r2SCAN run on SnAc3S2 (No. 51) finished: magnetic moment per atom = 0.00 μ_B/atom
r2SCAN run on Ga6Ag7Te13 (No. 20) (remark: +0.72 eV on another face) finished: adsorption energy of COOH relative to that of HCOO at the r²SCAN level = -0.08 eV
r2SCAN run on BiGa16As15 (No. 217) finished: ρ = 5.47 g/cm3, energy relative to competing phases = 13 meV per atom, atomisation energy per atom = 3.25 eV/atom
RPBE run on HfZnGa5P7 (C222) finished: ΔE_ads(NH3) at the RPBE level = -1.67 eV
r2SCAN run on Zr5CN4 (No. 194) finished: ρ = 7.07 g/cm3, energy relative to competing phases = 49 meV per atom, atomisation energy per atom = 7.25 eV/atom, DOS(E_F) = 0.22 per eV per atom
r2SCAN+U run on Bi5La3O12 (No. 2) finished: modulus of rigidity = 24 GPa, Young's modulus E = 62 GPa
r2SCAN+rVV10 run on MgSb2 (103) surface (No. 71) finished: E_vac − E_F = 4.10 eV
r2SCAN run on Ti9GeS16 (No. 12) finished: B_0 = 58 GPa
PBEsol run on Ta2C (No. 186) finished: formation energy = -0.59 eV/atom; vs measured: Ta2C (P-3m1): formation enthalpy = -51 kcal/mol (298 K)
r2SCAN run on Sn2BeMgP4 (No. 82) finished: magnetic moment per atom = 0.00 μ_B/atom
r2SCAN run on HfTaN2 (Pbcm) finished: magnetic moment per atom = 0.00 μ_B/atom
r2SCAN run on CaBi4O9 (P2/c) finished: B_0 = 82 GPa